DFT results

- TiN(111), with a full layer of NH in the places of the next N, reaction N-H* + SiMe3(NMe2) → N-SiMe3* + HNMe2 (first ligand exchange), 0.93 nm² cell: r²SCAN+rVV10 interatomic distance of the newly created Si-N bond in the reaction product 1.77 Å
- (0001) surface of GaN, hydrogen-terminated away from the reaction site, reaction SiH2(g) + NH2* → NH(SiH3)* (insertion in a surface bond) at a surface Ga atom, θ(H) = 3/4, H adsorbed on a neighbouring Ga atom, in-plane cell area 1.05 nm²: r²SCAN+rVV10 (remark: the surface rearranged as it relaxed) interatomic distance of the newly created Si-N bond in the reaction product 1.69 Å, interatomic distance of the newly created Si-H bond in the reaction product 1.47 Å
- Si(100)-(2×1), with one OH and one H on each dimer, and every OH on the same side of the row, reaction OH* + aniline → NHPh* + H2O, 1.18 nm² cell: r²SCAN+rVV10 interatomic distance across the newly formed Si–N bond in the relaxed product 1.76 Å
- methyl-functionalized amorphous SiO2 (model of SiOCH) with 2.8 Si-CH3/nm² and 1.4 OH/nm², reaction OH* + aniline → NHPh* + H2O, in-plane cell area 1.45 nm²: r²SCAN+rVV10 (remark: one patch of a glass that a learned potential made; the slab may have a lower form) interatomic distance across the newly formed Si–N bond in the relaxed product 1.70 Å
- bare AlN film surface, (10-10) orientation, reaction SiMe3(NMe2) → SiMe3* + NMe2* (dissociative adsorption), in-plane supercell area 0.93 nm²: r²SCAN+rVV10 interatomic distance of the newly created Si-N bond in the reaction product 1.77 Å, interatomic distance of the newly created N-Al bond in the reaction product 1.83 Å
- β-Si3N4(0001) surface with 6.0 NH2/nm² and 6.0 NH/nm², reaction N-H* + SiH2(NEt2)2 → N-SiH2(NEt2)* + HNEt2 (first ligand exchange), in-plane supercell area 1.50 nm²: r²SCAN+rVV10 interatomic distance of the newly created Si-N bond in the reaction product 1.71 Å